DFT results

Ru(acac)2(CO)2 adsorbed on Ru(10-15) precovered with 1.2 acac per nm², 1.69 nm² cell, acac: acetylacetonate | rev-vdW-DF2 | d_max(Ru-C) within the adsorbate: 1.93 angstrom